SevenNet-0 (machine-learned potential) run on FeCo4Ni2Pd (space group Pm) finished: G_Hill = 67.74 GPa, E_VRH = 180.4 GPa, ν (Hill average) = 0.332, polycrystalline longitudinal elastic wave velocity v_l = 5.371 km s⁻¹, polycrystalline shear wave velocity = 2.696 km s⁻¹, Θ_D (elastic) = 399.1 K